Calculated properties

| Formula | Space group | System | Method | Result |
|---|---|---|---|---|
| PtCoSn | C2/m | - | DFT-PBEsol | volume 15 A^3/atom |
| ordered MnSi0.5Ge0.5 | P21 | -1.6% (001) biaxial strain | DFT-PBEsol | volume 12 A^3/atom |
| RuAg7 | I4/mmm | - | DFT-PBEsol | formation energy from the elements 0.3 eV atom⁻¹ |
| ScCo5 | P6/mmm | - | DFT-PBEsol | volume 12 A^3/atom |